compound & space group & method & volume [Å³/atom] \\
\hline
ordered GaTe$_{0.5}$Se$_{0.5}$ & R3m & PBE+D3(BJ) & 27 \\